{"compound": "low-density a-InGaZnO4 (ρ = 5.53 g/cm³)", "system": "O atom (bonded to 2 Ga and 1 Zn at 1.86 to 1.94 Å), defect-free, melt-quenched sample 5", "method": "HSE06 on r2SCAN geometries", "remark": "such values missed their lab check; a learned potential made the glass", "NQCC C_Q for ¹⁷O [MHz]": 5.96}